elemental silicon (Si), Ti interstitial, charge +2, spin 1, about C3v symmetry, nucleus: Si with 4 Si at 2.35 to 2.42 Å and 1 Ti at 2.81 Å, 2.81 Å from the atom with the most spin, mean of 3 alike
functional: r²SCAN on HSE06 geometries
N↑ − N↓ in the atom's Voronoi cell: 0.094 electrons

monoclinic hafnium dioxide [P2_1/c], Al–H complex (Al_Hf–H_i), charge -1, spin 1/2, about C1 symmetry, nucleus: Hf with 7 O at 2.06 to 2.28 Å, 3.27 Å from the atom with the most spin
functional: HSE06
remark: this charge is never the stable one
N↑ − N↓ in the atom's Voronoi cell: 0.098 electrons
PAW-sphere p spin population of the atom: 0.001 electrons
integrated d spin density inside the atomic PAW sphere: 0.080 electrons

β-Si3N4 [P63/m], vacancy of N, charge -2, spin 1/2, on the N site with 3 Si at a mean 1.74 Å, about Cs symmetry, nucleus: Si with 4 N at 1.71 to 1.75 Å, 5.19 Å from the atom with the most spin, mean of 2 alike
functional: r²SCAN on HSE06 geometries
N↑ − N↓ in the atom's Voronoi cell: 0.016 electrons

4H-SiC [P63mc], O on C's site next to O on C's site, 4H polytype, charge +1, spin 1/2, on the hexagonal site of C and the hexagonal site of C, about C1 symmetry, nucleus: Si with 4 C at 1.87 to 1.88 Å, 3.01 Å from the atom with the most spin
functional: HSE06
remark: this charge is never the stable one
N↑ − N↓ in the atom's Voronoi cell: 0.029 electrons
atomic s spin population ρs (PAW sphere): 0.004 electrons
PAW-sphere p spin population of the atom: 0.009 electrons
integrated d spin density inside the atomic PAW sphere: 0.005 electrons